DFT results

Crystal	Space group	Theory	Bulk modulus [GPa]
marcasite-type OsP2	-	DFT (PBEsol)	228
GaAl4Sb5	R3m	MACE-MPA-0 (machine-learned potential)	53
Co2PtPd	Pmmm	DFT (PBE)	196
I3ClF12	Cm	PET-MAD-S 1.6+D3(BJ) (machine-learned potential)	20